- Ba3Al2MoO9 (barium aluminum molybdenum oxide) (P-3m1): r2SCAN+D3(BJ)-ATM mean electron mass 1.39 electron masses
- YAl2ScO6 (yttrium aluminum scandium oxide) (P1): PBEsol mean electron mass 0.49 electron masses